Calculations on amorphous Si0.7Hf0.3O2 on GaAs with DFT-r2SCAN (remark: a learned potential made the glass; this method failed its lab check) yield a dielectric layer mass density of 3.711 g/cm³ and an ion-clamped dielectric constant of the insulator of 2.463.

With r2SCAN+rVV10, we obtain for Cmcm HfSi2(001) on Pnma GdAlO3(001) a shortest nearest-neighbour distance across the interface of 2.05 Å and an interface dipole Δ of 0.73 eV.

With dielectric-dependent PBE0, we obtain for amorphous Y0.7Sr0.3O1.35 on 4H-SiC (remark: a learned potential made the glass) a computed insulator bandgap Eg of 5.364 eV.

Calculations on a film of cadmium tin arsenide (100) on silver aluminum selenide (101) with r2SCAN+rVV10 yield a work of separation (WoS) of 0.55 J/m2, a shortest nearest-neighbour distance across the interface of 2.41 Å and an interface dipole Δ of -0.83 eV.

With r2SCAN+rVV10, we obtain for a film of vanadium nitride (100) on VTc(110) a work of separation (WoS) of 3.17 J/m2, a shortest nearest-neighbour distance across the interface of 2.07 Å and a Φ(film) − Φ(substrate) of -1.19 eV.

Calculations on a film of monoclinic zirconia(11-1) on tantalum(100) with r2SCAN+rVV10 (remark: this method missed its lab check) yield an out-of-plane electronic dielectric constant of the film of 4.83.

With DFT-r2SCAN, we obtain for germanium(110) contacted by MoIr an interface energy of 0.76 J/m2.

With r2SCAN+rVV10, we obtain for bilayer TaS2 (remark: this method failed a lab check: work of separation) a reversible work of separation per unit interface area of 0.349 J/m2.

With r2SCAN+rVV10, we obtain for a film of tantalum iridium telluride (001) on potassium fluoride (100) (remark: this method failed a lab check: work of separation) a work of separation (WoS) of 0.20 J/m2.

Calculations on crystalline Zr3WC4 on top of alumina, with 2 O/nm² at the interface with r2SCAN with HSE06 band edges (remark: a learned potential made the glass; doubtful) yield a Schottky barrier Φp of 4.428 eV.

Calculations on titanium dioxide (101) [I4_1/amd] covered by NdZn(110) with r2SCAN+rVV10 with HSE06 band edges (remark: this method failed a lab check: a barrier's change between two metals on one substrate; 4f levels left out) yield a Schottky barrier Φn of 0.07 eV and a Schottky barrier Φp of 3.52 eV.

Calculations on R-3c Ga2O3(0001) on Im-3m Mo(111) with r2SCAN+rVV10 (remark: carriers leaked into the film; an idealized interface; this method failed its lab check) yield a clamped-ion inverse interface capacitance of -0.8 m²/F and a clamped-ion equivalent oxide thickness change ΔEOT of -0.3 Å.